DFT results

| formula | space group | functional | refractive index extrapolated to infinite wavelength | ion-clamped dielectric constant | index of refraction at 589 nm | Δn (long-wavelength limit) | birefringence value (Δn) at λ = 589 nm | lowest photon energy with direct absorption coefficient α_dir ≥ 1 μm⁻¹ [eV] |
|---|---|---|---|---|---|---|---|---|
| MoCuSbO6 | P4_2nm | r²SCAN+U shifted to the HSE06 gap | 2.43 | 5.88 | 2.77 | 0.013 | 0.208 | 2.24 |